Calculated properties

tetragonal ZnPd$_{2}$Mg (I4/mmm) / HSE / electronic density of states near the Fermi level (within about 0.4 eV): 0.214 states/eV per atom
A15 IrTi$_{3}$ / LDA / electronic density of states near the Fermi level (within about 0.4 eV): 1.363 states/eV per atom
orthorhombic InRhZr (Amm2) / HSE / electronic density of states near the Fermi level (within about 0.4 eV): 0.585 states/eV per atom
orthorhombic PbMo$_{3}$O$_{8}$ (Immm) / r²SCAN / electronic density of states near the Fermi level (within about 0.4 eV): 0.271 states/eV per atom / spin polarization P close to the Fermi level: 80.83 % / maximum site-projected spin moment: 1.511 Bohr magnetons
trigonal ZrHfCS (P$\bar{3}$m1), V$_{Hf}$[0] defect, supercell size: 32 atoms / r²SCAN+SOC / electronic density of states near the Fermi level (within about 0.4 eV): 0.247 states/eV per atom
tetragonal Bi$_{5}$Ca$_{8}$S (I$\bar{4}$), V$_{Ca}$[0] defect (9-fold site), supercell size: 28 atoms / r²SCAN / electronic density of states near the Fermi level (within about 0.4 eV): 0.070 states/eV per atom
tetragonal MoV$_{2}$Si (P4$_{2}$/mmc), Hf$_{V}$ defect, 1 out of 16 / LDA (remark: doubtful: the average over energy may be far from the value at the Fermi level itself, and can even change the other way) / electronic density of states near the Fermi level (within about 0.4 eV): 0.865 states/eV per atom
ScAgCuIn (F-43m), Pt substituting for Cu, 1 in 8 / r²SCAN / electronic density of states near the Fermi level (within about 0.4 eV): 0.386 states/eV per atom
trigonal Sn$_{8}$InCuAu$_{6}$ (P$\bar{3}$m1), Bi$_{Sn}$ defect (site 2 of 4), 1 out of 24 / r²SCAN+SOC (remark: doubtful) / electronic density of states near the Fermi level (within about 0.4 eV): 0.341 states/eV per atom
tetragonal SnAlPt$_{5}$ (P4/mmm), V$_{Al}$[0] defect, supercell size: 28 atoms / LDA / electronic density of states near the Fermi level (within about 0.4 eV): 0.712 states/eV per atom
BaHfAs2 (P63/mmc), neutral Hf vacancy, 32-atom cell / WC / electronic density of states near the Fermi level (within about 0.4 eV): 0.353 states/eV per atom
tetragonal Ni$_{3}$CoRh$_{12}$ (P4/mmm) / GGA-PBEsol / electronic density of states near the Fermi level (within about 0.4 eV): 1.454 states/eV per atom / spin polarization P close to the Fermi level: -2.06 % / G$_{Hill}$: 142.1 GPa / modulus of elasticity (Hill average): 361.9 GPa / C$_{11}$: 401.9 GPa / C$_{12}$: 198.2 GPa
hexagonal SnRhMg$_{2}$ (P6$_{3}$/mmc), Ni$_{Rh}$ defect, 1 out of 8 / HSE / electronic density of states near the Fermi level (within about 0.4 eV): 0.274 states/eV per atom
La2Pd3Pt9Sb2 (I4/mmm) / MS1 / electronic density of states near the Fermi level (within about 0.4 eV): 0.390 states/eV per atom
tetragonal Au$_{3}$Nb (P4/mmm) / r²SCAN+SOC / electronic density of states near the Fermi level (within about 0.4 eV): 0.530 states/eV per atom
Hf2W2C3Si (P63/mmc), P substituting for C (next to 6 W), 5.56% P / r²SCAN / electronic density of states near the Fermi level (within about 0.4 eV): 0.353 states/eV per atom
cubic Rh$_{5}$AgSe$_{8}$ (F$\bar{4}$3m), Te$_{Se}$ defect (next to 4 Rh), with 12.5% tellurium / vdW-DF3-opt2 / electronic density of states near the Fermi level (within about 0.4 eV): 0.536 states/eV per atom
La8Sn5P (I-4), neutral Sn interstitial, 28-atom cell / rev-vdW-DF2 / electronic density of states near the Fermi level (within about 0.4 eV): 0.754 states/eV per atom
triclinic CuCa$_{4}$ (P$\bar{1}$), V$_{Ca}$[0] defect (7-fold site), supercell size: 30 atoms / HSE / electronic density of states near the Fermi level (within about 0.4 eV): 0.721 states/eV per atom
trigonal Zn$_{3}$Ni$_{8}$Zr (P3m1), V$_{Ni}$[0] defect (site 1 of 4), supercell size: 36 atoms / HSE / electronic density of states near the Fermi level (within about 0.4 eV): 0.535 states/eV per atom
ZrTiMoPd (F-43m), neutral Ti vacancy, 32-atom cell / rev-vdW-DF2 / electronic density of states near the Fermi level (within about 0.4 eV): 0.737 states/eV per atom
tetragonal CuPd$_{5}$Se$_{8}$ (I$\bar{4}$m2), Cu$_{Pd}$[0] defect (6-fold site), supercell size: 28 atoms / HSE / electronic density of states near the Fermi level (within about 0.4 eV): 0.350 states/eV per atom
triclinic Al$_{5}$Ag$_{4}$ (P$\bar{1}$), Pd$_{Ag}$ defect (site 1 of 2), 1 out of 16 / MS-PBEl / electronic density of states near the Fermi level (within about 0.4 eV): 0.310 states/eV per atom
monoclinic Al$_{2}$InPd$_{8}$ (C2/m) / mBEEF / electronic density of states near the Fermi level (within about 0.4 eV): 0.399 states/eV per atom
cubic AlS (Fm$\bar{3}$m) / r²SCAN / electronic density of states near the Fermi level (within about 0.4 eV): 0.361 states/eV per atom
trigonal Al$_{5}$InN$_{5}$P (P3m1) / r²SCAN+D3(BJ) / electronic density of states near the Fermi level (within about 0.4 eV): 0.042 states/eV per atom
tetragonal InRhIrZr (I$\bar{4}$m2), Co$_{Ir}$ defect, 1 out of 8 / HSE / electronic density of states near the Fermi level (within about 0.4 eV): 0.208 states/eV per atom
tetragonal UOTe (P4/nmm), N$_{O}$ defect, 1 out of 8 / GGA-PBEsol / electronic density of states near the Fermi level (within about 0.4 eV): 1.666 states/eV per atom / spin polarization P close to the Fermi level: 90.42 % / total magnetic moment per cell: 14.97 Bohr magnetons / maximum site-projected spin moment: 1.622 Bohr magnetons
trigonal TiHf$_{5}$C$_{2}$N$_{4}$ (P$\bar{3}$m1) / HSE / electronic density of states near the Fermi level (within about 0.4 eV): 0.211 states/eV per atom
tetragonal CuIr$_{4}$La$_{2}$P$_{3}$ (P$\bar{4}$m2) / r²SCAN / electronic density of states near the Fermi level (within about 0.4 eV): 0.379 states/eV per atom
rhombohedral Pd$_{4}$La$_{3}$ (R$\bar{3}$), V$_{Pd}$[0] defect (site 1 of 3), supercell size: 28 atoms / GGA-PBEsol / electronic density of states near the Fermi level (within about 0.4 eV): 0.648 states/eV per atom
Zr3Al2O (P4132), N substituting for O, 1 in 4 / HSE / electronic density of states near the Fermi level (within about 0.4 eV): 0.442 states/eV per atom